DFT results

At the SevenNet-l3i5 (machine-learned potential) level, MnFe6Co (P4/mmm, tetragonal) (-0.75% strain applied along the [001] axis) shows a volume per atom of 11.4 Å^3/atom.
According to HSE06, MgZnSe2 (Fdd2) has a volume per atom of 24.7 Å^3/atom.